According to transition-state theory on RPBE with r²SCAN+rVV10's prefactor, an isolated Mn adatom at the B-type step (triangular microfacet) on Os(0001) (remark: the same calculation in r2SCAN+rVV10 missed its lab check on barriers) has a per-path rate constant for hopping along the foot of the step at 25 °C of 1.6e+07 s⁻¹, a per-path rate constant for hopping along the foot of the step at 100 °C of 1.6e+08 s⁻¹, a per-path rate constant for hopping along the foot of the step at 250 °C of 2.1e+09 s⁻¹ and a per-path rate constant for hopping along the foot of the step at 400 °C of 9e+09 s⁻¹. At the transition-state theory on r²SCAN+rVV10 level, a single adatom of Co at a step of type A (square microfacet) on Ir(111) (remark: this method missed its lab check on barriers) shows a per-path rate constant for hopping along the foot of the step at 25 °C of 0.18 s⁻¹, a per-path rate constant for hopping along the foot of the step at 100 °C of 98 s⁻¹, a per-path rate constant for hopping along the foot of the step at 250 °C of 130000 s⁻¹ and a per-path rate constant for hopping along the foot of the step at 400 °C of 7.1e+06 s⁻¹. According to transition-state theory on RPBE with PBEsol's prefactor, a lone W adatom at a step of Rh(100) whose edge runs along a close-packed row (remark: the same calculation in r2SCAN+rVV10 missed its lab check on barriers; the adatom is metastable, as it's lower once it enters or rearranges the surface) has a per-path rate constant for hopping along the foot of the step at 25 °C of 0.00013 s⁻¹, a per-path rate constant for hopping along the foot of the step at 100 °C of 0.26 s⁻¹, a per-path rate constant for hopping along the foot of the step at 250 °C of 1500 s⁻¹ and a per-path rate constant for hopping along the foot of the step at 400 °C of 190000 s⁻¹. At the transition-state theory on r²SCAN+rVV10 with PBEsol's prefactor level, a single Cu adatom at a close-packed step of Pd(100) (remark: this method missed its lab check on barriers; the slab's magnetism may be an artefact) shows a per-path rate constant for hopping along the foot of the step at 25 °C of 5900 s⁻¹, a per-path rate constant for hopping along the foot of the step at 100 °C of 360000 s⁻¹, a per-path rate constant for hopping along the foot of the step at 250 °C of 3.9e+07 s⁻¹ and a per-path rate constant for hopping along the foot of the step at 400 °C of 5.2e+08 s⁻¹.